crystal, space group, system, theory, remark, result
cubic Ni2GeS4, Fd-3m, "(001) biaxial strain, ε = -3%", vdW-DF3-opt1, -, "D(E) averaged from about 0.4 eV below to about 0.4 eV above E_F 0.640 states/eV per atom; average in-plane normal stress (+ tensile, − compressive) -0.617 GPa"
triclinic WSBr4, P-1, at 0.5 GPa, DD-r2SCANH, -, calculated minimum vertical band gap 2.777 eV
trigonal BeZn2Se2Te, P3m1, "+2.25% equibiaxial strain in (10-10), other strain components zero", hybrid DFT (HSE06), -, calculated band-gap energy 1.4 eV
monoclinic In2Cu2Hf2Se5S, Pm, -1.5% uniaxial deformation along [100], DFT (PBEsol), -, E_strained − E_unstrained 0.661 meV/atom; axial stress under uniaxial loading (tensile positive) -0.534 GPa
Mn2Co3GaS8, R-3m, -, DFT (PBEsol), not the ground state, min. optical phonon freq. at Γ (imag. as negative) 109.7 1/cm
monoclinic Na6Si2O7, P2/c, "(001) biaxial strain, ε = +1%", DFT (r2SCAN), -, distance from Na to its farthest first-shell neighbor 2.536 Å
trigonal cesium tin bismuth bromide CsSnBiBr6, P-31m, -, PBEsol+D3(BJ), doubtful: it includes the strain energy of another functional's geometry, ΔE relative to the P312 configuration 51.41 meV/atom
hexagonal hafnium molybdenum nitride HfMoN2, P-6m2, at 12 GPa, DFT (r2SCAN), -, a 3.111 Å; c 10.14 Å; crystallographic density D_x 11.82 g/cm3; average nearest-neighbor distance ⟨d_NN⟩ 2.167 Å; minimum first-shell distance around Mo 2.171 Å; distance from Mo to its farthest first-shell neighbor 2.211 Å